DFT results

Crystal; Space group; System; Functional; Remark; Result
vacancy-ordered double perovskite cesium hexachlorostannate(1 1 1) surface; Fm-3m; film thickness 11.9 Å; HSE06@PBE; -; IP 7.86 eV
Cu2GaAlO4; C2/m; neutral vacancy on the Cu sublattice (V_Cu), +2.4% biaxial (10-10) strain, 32-atom supercell, elemental reference states; r2SCAN meta-GGA; doubtful: it includes the strain energy of another functional's geometry; E_f 1.24 eV
WVC2; Pmm2; B substituting for C (next to 4 V and 2 W), 6.25% B; DFT (PBE); -; "a-axis lattice constant 2.790 Å; unit-cell edge length b 2.881 Å; cell parameter along the c axis 4.988 Å; average bond length at the dopant site (6 nearest neighbors) 2.207 Å; relative change in volume per atom 0.641 %"
MnPtSb; F-43m; (110) surface, 6.6 Å film; DFT (PBE); -; E_vac − EF 4.53 eV
Ba2BiSb2; Immm; (001) surface, 10.0 Å film; DFT (PBEsol); -; "average nearest-neighbor distance 3.294 Å; separation of the film's two opposite outermost atomic planes 8.706 Å; minimum interatomic distance 3.148 Å"
Ga2Al2PAs3(11-20) surface; R3m; film thickness 9.8 Å; DFT-LDA; -; "average nearest-neighbor distance 2.379 Å; separation of the film's two opposite outermost atomic planes 8.435 Å; minimum interatomic distance 2.296 Å"
AgCuGa2O4; P-6m2; -; DFT (PBE); -; computed band gap 0.39 eV
ZnMnS2; P3m1; -; DFT (PBEsol); -; largest local magnetic moment (spin contribution) 4.224 Bohr magnetons